First-principles data

Compound & Space group & Case & Method & Electron affinity [eV] \\
\hline
GeSi2 & P3m1 & (11-20) surface, 7.9 Å film, hydrogen-capped & PBEsol & 3.39 \\